DFT results

isolated neutral Tc–Tc atom pair, lowest-energy electronic solution found, vs. two non-interacting atoms | scalar-relativistic r²SCAN (remark: not checked against measurements) | potential energy of interaction with the atoms 0.7 Å apart 895.5 eV | potential energy of interaction with the atoms 0.8 Å apart 524.6 eV | potential energy of interaction with the atoms 0.9 Å apart 304.3 eV
an isolated pair of neutral H and Ne atoms, lowest electronic state found, relative to the separate atoms | scalar-relativistic Hartree-Fock (remark: not checked against measurements) | potential energy of interaction with the atoms 0.6 Å apart 13.94 eV | potential energy of interaction with the atoms 0.7 Å apart 8.885 eV | potential energy of interaction with the atoms 0.8 Å apart 6.416 eV | potential energy of interaction with the atoms 0.9 Å apart 4.974 eV | potential energy of interaction with the atoms 1 Å apart 3.904 eV | potential energy of interaction with the atoms 1.1 Å apart 3.025 eV
an isolated pair of neutral S and W atoms, lowest electronic state found, relative to the separate atoms | scalar-relativistic r²SCAN (remark: not checked against measurements) | potential energy of interaction with the atoms 0.6 Å apart 892.4 eV | potential energy of interaction with the atoms 0.7 Å apart 526.6 eV | potential energy of interaction with the atoms 0.8 Å apart 323.0 eV
isolated neutral Li–Bi diatomic system, lowest-energy electronic solution found, vs. two non-interacting atoms | scalar-relativistic MP2 (remark: not checked against measurements) | potential energy of interaction with the atoms 0.4 Å apart 813.3 eV | potential energy of interaction with the atoms 0.45 Å apart 591.8 eV | potential energy of interaction with the atoms 0.5 Å apart 442.0 eV | potential energy of interaction with the atoms 0.6 Å apart 262.7 eV
isolated neutral Ca–Pt diatomic system, lowest-energy electronic solution found, vs. two non-interacting atoms | scalar-relativistic Hartree-Fock (remark: not checked against measurements; lacks spin-orbit coupling, which matters here) | potential energy of interaction with the atoms 1 Å apart 149.3 eV | potential energy of interaction with the atoms 1.1 Å apart 94.56 eV | potential energy of interaction with the atoms 1.2 Å apart 60.36 eV | potential energy of interaction with the atoms 1.3 Å apart 38.52 eV | potential energy of interaction with the atoms 1.4 Å apart 24.53 eV | potential energy of interaction with the atoms 1.5 Å apart 15.50 eV
isolated neutral In–Pb diatomic system, lowest-energy electronic solution found, vs. two non-interacting atoms | scalar-relativistic r²SCAN (remark: not checked against measurements; lacks spin-orbit coupling, which matters here) | potential energy of interaction with the atoms 1.2 Å apart 145.6 eV | potential energy of interaction with the atoms 1.3 Å apart 94.23 eV | potential energy of interaction with the atoms 1.4 Å apart 61.09 eV | potential energy of interaction with the atoms 1.5 Å apart 39.69 eV | potential energy of interaction with the atoms 1.6 Å apart 25.74 eV | potential energy of interaction with the atoms 1.8 Å apart 10.47 eV
an isolated pair of neutral Rb and Os atoms, lowest electronic state found, relative to the separate atoms | scalar-relativistic Hartree-Fock (remark: not checked against measurements) | potential energy of interaction with the atoms 0.35 Å apart 9552.3 eV | potential energy of interaction with the atoms 0.4 Å apart 6570.5 eV | potential energy of interaction with the atoms 0.45 Å apart 4632.8 eV | potential energy of interaction with the atoms 0.5 Å apart 3292.8 eV | potential energy of interaction with the atoms 0.6 Å apart 1734.2 eV | potential energy of interaction with the atoms 0.7 Å apart 992.8 eV
isolated neutral In–Au diatomic system, lowest-energy electronic solution found, vs. two non-interacting atoms | scalar-relativistic CCSD(T) (remark: not checked against measurements) | potential energy of interaction with the atoms 0.9 Å apart 501.1 eV | potential energy of interaction with the atoms 1 Å apart 319.6 eV | potential energy of interaction with the atoms 1.1 Å apart 206.7 eV | potential energy of interaction with the atoms 1.2 Å apart 135.1 eV | potential energy of interaction with the atoms 1.3 Å apart 88.62 eV | potential energy of interaction with the atoms 1.4 Å apart 57.18 eV